DFT results

r2SCAN molecular dynamics run on bare tetragonal SrTiO3(001), TiO2-ended, recoil ejection of Sr from the surface, Sr sitting 1.85 Å below the top atom, 12-fold coordinated to substrate O, one run after a 21.69 eV kick straight out along the normal, lateral cell area 1.21 nm², 0 K finished: greatest force pulling the Sr back = 7.91 eV/Å, rise of the Sr at the greatest force = 1.16 Å, angle of its flight from the normal (as the Sr comes clear) = 1 degrees, kinetic energy of its lateral motion (as the Sr comes clear) = 0.00 eV, kinetic energy of the slab (as the Sr comes clear) = 5.59 eV, largest displacement in the slab (as the Sr comes clear) = 0.96 Å